First-principles data

r²SCAN molecular dynamics predicts that one impact of a neutral 35 eV Ar atom on amorphous SiO₂ grafted with 4.1 Si-CH₃ per nm² (polar angle 0°, incoming line 0.98 Å from H (1.2 Å above top) and 1.54 Å from H (1.4 Å above top), 0 K substrate, depths below the host's highest atom, negative above it) (remark: one trajectory, not a mean; a learned potential made the glass) has a distance from the projectile to its nearest atom (at 1 fs) of 2.96 Å, a distance from the projectile to its nearest atom (at 6 fs) of 2.36 Å, a distance from the projectile to its nearest atom (at 11 fs) of 1.87 Å, a distance from the projectile to its nearest atom (at 16.1 fs) of 1.75 Å, a distance from the projectile to its nearest atom (at 22.5 fs) of 1.95 Å and a distance from the projectile to its nearest atom (at 29 fs) of 1.90 Å.
r²SCAN gives VAl₃ (vanadium trialuminide) (I4/mmm) (D0₂₂-type, tensile strain along [100] with all other stress components relaxed) (remark: run without spin, though a magnetic state lies lower at the highest stress; past the first instability in r2SCAN) a lowest phonon frequency (over a small supercell's wavevectors without the translations, negative if imaginary, at 13.8% tensile strain) of -0.86 THz.
rev-vdW-DF2 gives SiH4 adsorbed on Si-terminated CoSi2(111) precovered with 3.4 (EtCp) per nm² (1.49 nm² cell) (remark: this method missed its lab check on clean surfaces; the layer has a lower arrangement that the search missed; the clean surface's cell may differ in width) a change in adsorption energy from the clean surface (positive if weaker) of -0.04 eV.
r²SCAN gives TaAl₃ (tantalum trialuminide) (I4/mmm) (D0_22, uniaxial-strain loading perpendicular to (100), no lateral relaxation) (remark: past the first instability in r2SCAN) a lowest phonon frequency (over a small supercell's wavevectors without the translations, negative if imaginary, at 18% tensile strain) of -1.50 THz and a lowest phonon frequency (over a small supercell's wavevectors without the translations, negative if imaginary, at 21% tensile strain) of -2.10 THz.
GGA-PBEsol gives an Ag adatom on Rh(111) a distance to the nearest Rh atom (at the easiest hop's saddle) of 2.61 Å, a height above the clean surface's outermost atom (at the easiest hop's saddle) of 2.20 Å, a Bader charge (at the easiest hop's saddle) of 0.13 e and a magnitude of its Hirshfeld spin moment (at the easiest hop's saddle) of 0.00 μB.
r²SCAN gives an O atom (bonded to 3 Hf at 2.04 to 2.13 Å; 2.6 Å from the defect's centre; 3.8 Å into the monoclinic HfO2(010) from the electrode's outer plane) at interstitial H (1.6 Å into the monoclinic HfO2(010) from the electrode's outer plane) in a stack of monoclinic HfO2(010) between Mo(110) electrodes with 5.6 more O per nm² (remark: one small model of the interface) a Bader charge of O (ground state) of -1.34 e and a gain of electrons on the atom with a core hole (in the bands within about 1 eV of the Fermi level) of 0.00.
HSE predicts that Pd on Mg's site in MgO (Fm-3m) (net spin 1 μB at charge -1 and 0 μB at charge -2) has a mass-weighted displacement ΔQ between the charge states (-1/-2) of 2.99 amu^½ Å and a largest displacement of an atom between the charge states (-1/-2) of 0.24 Å.
r²SCAN gives Si diffusion along the (21-31) twin boundary in hcp Ru (remark: this method missed its lab check) an activation energy including any defect formation (along [-12-1-3]) of 2.10 eV, an activation energy including any defect formation (in the plane, perpendicular to [-12-1-3]) of 2.61 eV, an activation energy in the easiest direction minus the bulk's of -2.22 eV and an activation energy in the easiest direction minus the bulk's, plus the segregation energy of -3.35 eV.
r²SCAN on HSE06 geometries predicts that a defect pair of a substitutional Zn impurity at the Al site and a substitutional Si impurity at the Al site in alpha-aluminium oxide (charge -1, spin 1/2, about C1 symmetry, nucleus: O with 1 Si at 1.74 Å and 3 Al at 1.89 to 2.08 Å, 1.74 Å from the atom with the most spin) (remark: this charge is never the stable one) has a net spin on the atom (in its Voronoi cell) of 0.052 electrons.
LAK on r²SCAN geometries predicts that an O atom (bonded to 3 In and 1 Zn; 2.97 Å from the defect) at an O vacancy holding one H (charge +1; as H on metal; the missing O was bonded to 2 In, 1 Ga and 1 Zn; nearest metals Ga at 1.8 Å, Zn at 2.3 Å, In at 2.6 Å, In at 2.9 Å and In at 3.1 Å) in amorphous indium gallium zinc oxide with an atomic ratio of In:Ga:Zn = 3:1:1 (remark: such values missed their lab check; a learned potential made the glass; the sign means little, as η is near 1) has a quadrupole coupling C_Q of ¹⁷O of 1.25 MHz.
HISS predicts that interstitial Ti in zinc-blende GaAs (F-43m) (net spin 2 μB at charge +2 and 3 μB at charge +1) (remark: this method missed its lab check) has a transition level above valence band (+2/+1) of 0.81 eV and a transition level below conduction band (+2/+1) of 0.91 eV.
LC-ωPBE-D3(BJ)/SMD//B3LYP-D4 predicts that NH₃-assisted hydrolysis of the Si–N bond in the silicon nitride cluster model Si(NH₂)(OH)₂-NHSiH₃ in aqueous solution (3 added explicit waters, c(etchant) = 1 mol/L, along the associative path) (remark: this method missed its lab check; in ωB97M-V/SMD it lies below a neighboring minimum, so is no barrier from that side) has a Gibbs energy of the second transition state relative to the separated reactants (H transfer, 25 °C) of 9.2 kJ/mol and a Gibbs energy of the fifth transition state relative to the separated reactants (Si-N breaks, 25 °C) of 19.5 kJ/mol.
r²SCAN+rVV10//rev-vdW-DF2 gives the cleavage of CH₃CHCH* into CH₃CCH* and H* on the Al/Cu-terminated (101) surface of θ-phase CuAl₂ (remark: the same calculation in rev-vdW-DF2 missed its lab check) an activation barrier from the adsorbed reactant of 1.25 eV.
r²SCAN+rVV10 on r²SCAN geometries predicts that one impact of a neutral 50 eV Ar atom on Si(111), with one H on each top Si atom (incident along the normal, aimed at a point 0.1 Å from the highest Si atom, on a line that passes 0.10 Å from H 1.5 Å above the top and 0.10 Å from Si at the top, slab at 0 K, at the moment of the greatest force on the projectile) (remark: not checked against measurements; one trajectory, not a mean) has a potential energy (relative to the slab at rest and the projectile far away) of 12.71 eV.
rev-vdW-DF2 gives the band of the rock of CH3 bonded to N (the 3rd highest in wavenumber of 3 such; 2 modes per cell) at the reacting site after the step N-Hf(NH2)(NMe2)2* + NH3 → N-Hf(NH2)2(NMe2)* + HNMe2 (earlier: Hf(NMe2)4 binds at N-H and loses NMe2 as HNMe2, then NH3 replaces the grafted group's NMe2 with NH2, releasing HNMe2) on (0001) surface of β-Si₃N₄ bearing 6.0 NH₂ and 6.0 NH per square nanometer (lateral cell size 1.5 nm²) (remark: such values missed their lab check in r2SCAN+rVV10; the product may have lower forms) a harmonic wavenumber (intensity-weighted mean) of 1053 cm-1.
BEEF-vdW on rev-vdW-DF2 geometries gives an ordered monolayer of the phosphonic acid C8H19O3P (R-PO(OH)2 → RPO3* + H2, R = octyl) on adsorbate-free Ni(111) surface (1-molecule cell, 3.85 molecules/nm²) (remark: not checked against measurements; uncertain by about 0.2 μB) a change in the ferromagnetic slab's spin moment on coating of 0.6 μB per molecule.
ωB97M-V/SMD//B3LYP-D4 gives Si(OH)₃–CF₃ in an aqueous environment (prior to attack on the bond marked by the dash) a Si-C Wiberg bond order (bond to the leaving group) of 0.67, an intrinsic atomic orbital charge on the central Si of 1.83 e, an intrinsic atomic orbital charge on the leaving C of 0.56 e, a HOMO energy of -11.665 eV and a LUMO energy (may be a diffuse state) of 0.668 eV.
HSE gives a P antisite on the Ga site in cubic gallium monophosphide (charge +1, spin 1/2, about C3v symmetry, nucleus: P with 1 P at 2.25 Å and 3 Ga at 2.39 to 2.43 Å, 3.92 Å from the atom with the most spin, mean of 3 alike) a net spin on the atom (in its Voronoi cell) of 0.059 electrons, a net s spin on the atom (in its PAW sphere) of 0.002 electrons, a net p spin on the atom (in its PAW sphere) of 0.023 electrons and a net d spin on the atom (in its PAW sphere) of 0.003 electrons.
RPBE//rev-vdW-DF2 gives the reaction CH2CH* → CH2* + CH* on Al/Cu-terminated η2-CuAl(001) (axes b < c < a) an activation barrier from the adsorbed reactant of 1.78 eV.
harmonic transition-state theory on rev-vdW-DF2 gives the reaction MoH2Cp2* + H* → MoHCp2* + H2* on Si-terminated tetragonal MoSi2(112) precovered with 7.3 H per nm² (simulation cell of 1.65 nm² in the surface plane) (remark: this method missed its lab check on clean surfaces' barriers; the surface itself rearranges; may be too fast, as any rise to the separated fragments isn't counted) a log10 of the forward rate constant in s⁻¹ (200 °C, per site at unit coverages) of 1.9, a log10 of the forward rate constant in s⁻¹ (300 °C, per site at unit coverages) of 3.8 and a log10 of the forward rate constant in s⁻¹ (400 °C, per site at unit coverages) of 5.1.
HSE gives W migration by the interstitial mechanism in cubic Y2O3 (Ia-3) (path: the lowest for long-range travel, charge +2) (remark: the supercell may bias an open shell's anisotropy; not checked against measurements) a slope of the migration barrier with tensile biaxial strain in the (001) plane (minimum over orientations) of -143 meV/%, a slope of the migration barrier with tensile biaxial strain in the (001) plane (maximum over orientations) of 31 meV/%, a slope of the migration barrier with tensile strain under uniaxial stress along [110] (minimum over orientations) of -126 meV/% and a slope of the migration barrier with tensile strain under uniaxial stress along [110] (maximum over orientations) of 92 meV/%.
r²SCAN ΔSCF on r²SCAN+rVV10 geometries predicts that an O atom (bonded to C) of intact adsorbed CO on fluorinated monoclinic HfO2(001), with 7.6 bridging F per nm² (coverage 0.95 per nm²) (remark: not checked against measurements; one of several forms of this termination; the surface is metastable, as it has a lower form; less sure, as electrons probably drifted into a level that the hole pulls down) has a core-level O 1s binding-energy shift (relative to O bonded to C in gaseous CO) of -1.14 eV and a final-state (screening) part of the O 1s shift (relative to O bonded to C in gaseous CO) of -2.50 eV.
transition-state theory with Eckart tunneling on ωB97M-V//ωB97X-D3(BJ) gives the gas-phase reaction Rh(hfac)(CO)₂ + CH₃OH → RhH(CH₃O)(hfac)(CO)₂ (hfac: hexafluoroacetylacetonate) (remark: this method missed its lab check on rates; may be far slower at low pressure) a log10 of the rate constant in cm³ molecule⁻¹ s⁻¹ (100 °C, high-pressure limit) of -38.5, a log10 of the rate constant in cm³ molecule⁻¹ s⁻¹ (200 °C, high-pressure limit) of -33.4, a log10 of the rate constant in cm³ molecule⁻¹ s⁻¹ (300 °C, high-pressure limit) of -30.1 and a log10 of the rate constant in cm³ molecule⁻¹ s⁻¹ (400 °C, high-pressure limit) of -27.7.
LAK on r²SCAN geometries predicts that an O atom (bonded to 2 Ga and 1 Zn; 1.71 Å from the defect) at interstitial H (charge +1; as a hydroxyl; nearest metals Zn at 2.3 Å, Ga at 2.6 Å, Ga at 2.6 Å, Zn at 2.6 Å and Zn at 2.7 Å) in non-crystalline Ga-Zn oxide of metal composition Ga:Zn = 1:1 (remark: such values missed their lab check; a learned potential made the glass) has a quadrupole coupling C_Q of ¹⁷O of 4.44 MHz.